Computed values

Bi2Ga2Sn [I4/mmm] by G₀W₀@r2SCAN => hot-electron lifetime at 2 eV (G0W0) 9.7 fs, electron inelastic mean free path λ at 2 eV in the G0W0 approximation 9.6 nm, electron inelastic mean free path λ at 5 eV in the G0W0 approximation 1.7 nm, G0W0 hole lifetime at 2 eV 6.8 fs, hot-hole inelastic mean free path λh at 2 eV from one-shot GW 6.7 nm
BHgS [P-3m1] by G₀W₀@r2SCAN => hot-electron lifetime at 2 eV (G0W0) 30.9 fs, electron inelastic mean free path λ at 2 eV in the G0W0 approximation 21.5 nm, electron inelastic mean free path λ at 5 eV in the G0W0 approximation 3.7 nm, G0W0 hole lifetime at 2 eV 14.8 fs, hot-hole inelastic mean free path λh at 2 eV from one-shot GW 13.9 nm
Ag2Zr [I4/mmm], start: r²SCAN by G₀W₀@r2SCAN => hot-electron lifetime at 2 eV (G0W0) 3.5 fs, electron inelastic mean free path λ at 2 eV in the G0W0 approximation 1.3 nm, G0W0 hole lifetime at 2 eV 5.8 fs, hot-hole inelastic mean free path λh at 2 eV from one-shot GW 3.1 nm, electron inelastic mean free path λ at 5 eV in the G0W0 approximation 0.6 nm
C2HfTa [I4_1/amd] by G₀W₀@r2SCAN => hot-electron lifetime at 2 eV (G0W0) 11.3 fs, electron inelastic mean free path λ at 2 eV in the G0W0 approximation 8.4 nm, electron inelastic mean free path λ at 5 eV in the G0W0 approximation 1.2 nm, G0W0 hole lifetime at 2 eV 16.6 fs, hot-hole inelastic mean free path λh at 2 eV from one-shot GW 12.3 nm